Calculated properties

Crystal & Space group & Theory & Bulk modulus B_0 [GPa] \\
\hline
Sc2TiGaC & P4/mmm & HSE06 hybrid DFT & 126 \\
monoclinic lutetium niobium selenide LuNbSe4 & C2/c, No. 15 & SevenNet-l3i5 (machine-learned potential) & 58 \\